Calculated properties

crystal  symmetry  functional  result
Ba6NiIn2  P21/c  r2SCAN  μ_0M 0.056 T; P(E_F) -92 %
SrMnSbO6  P312  r2SCAN+U  μ_0M 0.19 T; P(E_F) 100 %
Li3TiV3O8  C2/m  r2SCAN+U  μ_0M 0.16 T
Ni3Cr2V(PO4)6  R3, No. 146  r2SCAN+U  μ_0M 0.084 T; P(E_F) 100 %
CrFeCo14  P4/mmm, No. 123  r2SCAN  μ_0M 1.64 T; P(E_F) -68 %
LiV2I6  C2, No. 5  r2SCAN+U+rVV10  μ_0M 0.20 T
Rb3(O2)2F  Immm, No. 71  r2SCAN  μ_0M 0.14 T
Ti6IrPd  Pm-3  r2SCAN  μ_0M 0.078 T; P(E_F) 3 %